[r2SCAN] Ti₂PtNi₂ in P4/mbm: mean atomic volume = 13 Å³/atom
[r2SCAN] Hf₃Pd₂NiGaAl₂ in Amm2: mean atomic volume = 17 Å³/atom
[r2SCAN] Au₂Ag₇Ga₂ in C2/m: mean atomic volume = 17 Å³/atom
[r2SCAN] Mn4PSbAs2 in Cm (remark: doubtful: this method may have relaxed the cell to another structure than the given one): mean atomic volume = 18 Å³/atom